First-principles data

HP-clinoenstatite MgO₃Si
functional: HSE06 hybrid DFT
computed energy gap: 6.64 eV
experiment: MgO3Si (enstatite, Pbca): band gap = 8.8 eV (300 K, normal-incidence specular reflectance)

LaSe₂Tl (space group P6₃/mmc)
functional: DD-r2SCANH with spin-orbit coupling
computed energy gap: 2.48 eV